[r2SCAN+rVV10] amorphous sp²-bonded BN, one H2 molecule, at one cell's bottleneck, in a ring of 7 B and 7 N atoms, centred 1.66 Å from the nearest atom of the undisturbed glass, closest contact H to N 1.98 Å (remark: not checked against measurements; the glass is a bond-switching model; bonds of the glass change; for the intact gas, which may also react with the glass): activation energy of permeability (peak of the lowest-barrier path across the glass, gas-phase reference) = 1.35 eV, percolation barrier for diffusion through the glass, measured from the deepest site = 1.53 eV, zero-point energy correction to the permeation barrier = 0.16 eV
[LDA] zinc blende Al0.67Sc0.33N with P on 8.33% of the anion sites, stress-free, one quasi-random Al32Sc16P4N44 cell (remark: not checked against measurements): E − E_wz = 105.8 meV per formula unit
[ωB97M-V//ωB97X-D3(BJ)] gaseous BMe(NMe2)2, name: bis(dimethylamino)(methyl)borane: N 2p character of the orbital vacated on vertical ionization = 76 %, H 1s character of the orbital vacated on vertical ionization = 17 %, C 2p character of the orbital vacated on vertical ionization = 5 %, RMS radius of the orbital vacated by vertical ionization = 2.0 Å
[r2SCAN molecular dynamics] (100)-oriented Si slab with a 2×1 reconstruction and every dimer atom singly terminated by Cl, one impact of a neutral 15 eV Ar atom, incident along the normal, aimed at a point 0.1 Å from the middle of the widest gap between the top atoms, on a line that passes 1.90 Å from Si 1.2 Å below the top and 0.15 Å from Si 2.5 Å below the top, slab at 0 K, depths below the host's highest atom, negative above it (remark: one trajectory, not a mean): projectile depth position (t = 48.4 fs) = -0.73 Å, projectile depth position (t = 56.6 fs) = -0.09 Å, projectile depth position (t = 71.4 fs) = 0.78 Å, projectile depth position (t = 146.4 fs) = 0.95 Å, projectile depth position (t = 314.4 fs) = 0.05 Å, projectile depth position (t = 434.4 fs) = -2.45 Å